Crystal  Space group  Theory  Remark  Formation energy referenced to the I41/a phases of HfZrO4 and HfTiO4 [meV/atom]
Hf2ZrTiO8  No. 82  HSE06  doubtful: it includes the strain energy of another functional's geometry  2.772